DFT results

Hf2AgAuCu8 (P-4m2) was studied in DFT-r2SCAN, where its density of states within about 0.4 eV of the Fermi level equals 0.411 states/eV per atom and its energy of mixing from HfAuCu4 and HfAgCu4 in the F-43m structure equals -1.322 meV/atom.

Within DFT-r2SCAN, the (001) surface of Ag4Al7 (C2/m) (19.7 Å film) is found to have a mean distance to the nearest neighbour of 2.784 Å, a distance between the film's outermost nuclei of 19.27 Å and a shortest distance between two atoms of 2.747 Å.

Within DFT-HSE06, a Lu substitutional on Sc (Lu_Sc) in tetragonal Cu4Ni2Sc (I4/mmm, tetragonal) (1/4 substitution) is found to have a density of states within about 0.4 eV of the Fermi level of 0.375 states/eV per atom.

Within r2SCAN+SOC, the (110) surface of Y5PtAu4 (P4/mmm) (10.0 Å film) is found to have a density of states within about 0.2 eV of the Fermi level of 0.746 states/eV per atom.

A Nb substitutional on Sb (Nb_Sb) in rhombohedral Sb2Te3 (1/14 substitution) was studied in DFT-PBEsol, where its net spin moment of the cell equals 1.948 μB and its largest spin moment on one atom equals 1.665 μB.

A neutral Ti-on-In antisite in TiRuRhIn (F-43m) (32-atom cell) was studied in DFT-PBEsol, where its density of states within about 0.4 eV of the Fermi level equals 0.434 states/eV per atom.

Ga substituting for Au (site 4 of 5) in Mg3Au12In (P4/mmm) (1 in 24) was studied in DFT-PBEsol, where its density of states within about 0.4 eV of the Fermi level equals 0.331 states/eV per atom.

Within MACE-MPA-0 (machine-learned potential), a neutral Ti monovacancy (V_Ti) (next to 6 C) in rhombohedral C3OTi4 (R-3m, rhombohedral) (32-atom supercell, elemental reference states) is found to have a formation energy of 7.0 eV.

Within HISS+SOC, the (11-20) face of trigonal CHf2N4 (P-3m1, trigonal) (3.5 Å thick layer) is found to have a calculated band gap of 3.1 eV.

V3AgS6 (R-3) was studied in vdW-DF-cx, where its density of states within about 0.2 eV of the Fermi level equals 0.556 states/eV per atom.

Within DFT-PBEsol, the (001) face of orthorhombic CoSiZr (Pnma, orthorhombic) (7.0 Å thick layer) is found to have a work function of 3.6 eV.

Within DFT-HSE06, a neutral P monovacancy (V_P) in monoclinic Al4As3P (Pm, monoclinic) (periodic cell with 32 atoms) is found to have a mean outward shift of the defect site's first shell of neighbours of -0.205 Å and a largest shift of a host atom of 0.349 Å.

The (110) surface of Fe2CoPtNi2 (P4mm) (3.6 Å film) was studied in HISS, where its net magnetic moment equals 1.9 μB/atom.

Within rVV10, Mg2MnI4Br2 (C2/m) is found to have a volume of 32 Å³/atom.

The (010) surface of Ru2CoNiGe4 (Cm) (9.3 Å film) was studied in vdW-DF-cx (remark: doubtful: it includes the strain energy of another functional's geometry), where its surface energy equals 1.9 J/m2.

The (110) face of orthorhombic BrFOSn2 (Cmme, orthorhombic) (7.7 Å thick layer) was studied in HISS (remark: doubtful: it includes the strain energy of another functional's geometry), where its surface energy equals 0.1 J/m2.

A neutral Ag monovacancy (V_Ag) in tetragonal AgAu9Mg2 (P4/mmm, tetragonal) (48-atom supercell, elemental reference states) was studied in OFR2 (remark: doubtful: it includes the strain energy of another functional's geometry), where its formation energy equals 0.7 eV.

The (110) surface of V5Sb4 (I4/m) (6.9 Å film) was studied in r2SCAN+D3(BJ)+SOC, where its work function equals 4.5 eV.

The (110) face of tetragonal IrRh4 (I4/m, tetragonal) (8.5 Å thick layer) was studied in DFT-r2SCAN, where its mean distance to the nearest neighbour equals 2.603 Å, its distance between the film's outermost nuclei equals 7.406 Å and its shortest distance between two atoms equals 2.577 Å.

Within PET-OMat-S (machine-learned potential), the (110) face of orthorhombic Cd2OSe (Cmc21, orthorhombic) (7.2 Å thick layer) (remark: doubtful: the cells may differ in a second way, such as a distortion that only some of them made, so their differences needn't come from the stated change) is found to have a surface energy of 0.2 J/m2.

Within DFT-PBEsol, tetragonal Ag2Cu3 (P4/mmm, tetragonal) is found to have a bulk modulus of 142 GPa.

monoclinic BaCrO4Sr (P21/m, monoclinic) was studied in DFT-PBEsol, where its largest spin moment on one atom equals 1.465 μB.

A Mn substitutional on Ti (Mn_Ti) in tetragonal BiMoTi2 (P4/mmm, tetragonal) (1/16 substitution) was studied in DFT-r2SCAN (remark: doubtful: it includes the strain energy of another functional's geometry), where its substitution energy equals 0.9 eV.

A 2D sheet of monoclinic S3Se3TiZr2 (Cm, monoclinic) (1 ML) was studied in rVV10, where its electron affinity equals 5.5 eV.